With r²SCAN+U, we obtain for CaNi2(O2)(PO4)2 (Fddd) a V/N of 10.9 Å³ per atom.